Calculated properties

## MgGaAs (Cmcm)
DFT-r2SCAN results
atomic volume: 20 Å3/atom